First-principles data

At the SevenNet-0 (machine-learned potential) level, the Mg2 Se1 Te1 (110) surface in P4/mmm (film 17.1 angstroms in thickness) shows a γ_surf of 0.13 J/m².

According to rev-vdW-DF2, the Cu13 Pt2 (100) surface in P-1 (film 10.6 angstroms in thickness) (remark: doubtful: it includes the strain energy of another functional's geometry) has a γ_surf of 1.81 J/m².